{"formula": "rhombohedral LaHBrI", "sg": "R3m", "xc": "SevenNet-l3i5+D3(BJ) (machine-learned potential)", "remark": "without LO-TO splitting", "top optical phonon [cm⁻¹]": 983}
{"formula": "Cs2FeF5", "sg": "P4/mmm", "xc": "r²SCAN", "volume [Å³ per atom]": 21.8}
{"formula": "tetragonal MgTi2Zr", "sg": "P4mm", "xc": "LAK", "computed band gap [eV]": 0.00}
{"formula": "Fe4Ag5", "sg": "I4/mmm", "xc": "v2-sregTM", "density of states within about 0.2 eV of the Fermi level [states/eV per atom]": 0.458, "spin polarisation near the Fermi level [%]": -36.01, "largest spin moment on one atom [μB]": 2.726}
{"formula": "trigonal Zr3C2", "sg": "P-3m1", "xc": "TM", "volume [Å³ per atom]": 15.5}
{"formula": "trigonal SrCaAg2P2", "sg": "P-3m1", "xc": "PET-MAD-S 1.6 (machine-learned potential)", "remark": "without LO-TO splitting", "top optical phonon [cm⁻¹]": 246}
{"formula": "hexagonal La2Ni3Si", "sg": "P-6m2", "xc": "SevenNet-l3i5 (machine-learned potential)", "bulk modulus [GPa]": 91}
{"formula": "tetragonal Ir2InCd", "sg": "P4/mmm", "xc": "HSE06", "lowest optical phonon at the zone centre (negative if imaginary) [cm⁻¹]": 108.7}
{"formula": "tetragonal Ru4Zn2AlGe", "sg": "P4/mmm", "xc": "SevenNet-l3i5 (machine-learned potential)", "energy of formation [eV per atom]": -0.20}
{"formula": "monoclinic Sr3Ca3Pt3AgAu2", "sg": "C2", "xc": "optPBE-vdW", "density of states within about 0.4 eV of the Fermi level [states/eV per atom]": 0.401, "energy of mixing from SrCaPtAu and SrCaPtAg in the Amm2 structure [meV/atom]": -0.912}
{"formula": "tetragonal AuCuHgSiS4", "sg": "I-4", "xc": "r²SCAN", "remark": "without LO-TO splitting", "top optical phonon [cm⁻¹]": 484}
{"formula": "rhombohedral SrPdCl6", "sg": "R-3", "xc": "r²SCAN", "static permittivity": 7.6}
{"formula": "tetragonal Cs2KOI", "sg": "P4/mmm", "xc": "r²SCAN", "energy of formation [eV per atom]": -1.44}
{"formula": "monoclinic Sr2CrNbO6", "sg": "C2/m", "case": "+2% axial strain in the [010] direction", "xc": "HSE06", "remark": "not the ground state", "longest distance from Sr to its first shell of neighbours [Å]": 2.945, "mean transverse strain [%]": -0.461}
{"formula": "cubic Pd3Zn", "sg": "Pm-3m", "case": "(001) plane strained biaxially by -0.75%", "xc": "PBEsol", "volume [Å³ per atom]": 14.2}
{"formula": "Al2AsSb", "sg": "R3m", "case": "+0.5% uniaxial strain along [11-20]", "xc": "PBEsol", "energy relative to the unstrained cell [meV/atom]": 0.166, "uniaxial stress, positive in tension [GPa]": 0.431}
{"formula": "tetragonal CaZrIr", "sg": "P4/nmm", "xc": "PBEsol", "remark": "without LO-TO splitting", "top optical phonon [cm⁻¹]": 225}
{"formula": "rhombohedral Ti2Pt2GeSi", "sg": "R3m", "case": "-2.25% axial strain in the [0001] direction", "xc": "r²SCAN", "volume [Å³ per atom]": 17.0}
{"formula": "Nb4W3Mo2", "sg": "P-3m1", "xc": "r²SCAN", "lattice constant a [Å]": 4.540, "lattice constant c [Å]": 8.401, "density [g/cm³]": 12.35, "mean distance to the nearest neighbour [Å]": 2.741}
{"formula": "NbW3", "sg": "P4/mmm", "xc": "PBEsol", "volume [Å³ per atom]": 16.1}
{"formula": "LiRuF6", "sg": "R-3", "xc": "HSE06", "net moment [μB per atom]": 0.38}
{"formula": "rhombohedral RaSnF6", "sg": "R-3", "xc": "HSE06", "computed smallest direct gap [eV]": 7.739}
{"formula": "rhombohedral Ge7S5SeTe", "sg": "R3m", "xc": "B3LYP+SOC", "computed band gap [eV]": 0.84}
{"formula": "cubic MgHfAuZn", "sg": "F-43m", "xc": "r²SCAN", "density of states within about 0.2 eV of the Fermi level [states/eV per atom]": 0.347, "mean Fermi velocity [10⁵ m/s]": 7.072}